Calculated properties

Task: estimate the DFT (r2SCAN) result for a Ta vacancy in a stack of amorphous SiO2 between TaN(001) electrodes with 4.0 more O per nm² (in the electrode's outer plane at interface 1, at a site bonded to 5 N + 1 O, 8.0×10¹³ per cm²) (remark: one site in one model; includes another atom's leaving its site; only its sign was checked against measurements).
Answer: ΔΦe, positive for increasing effective work function -0.07 eV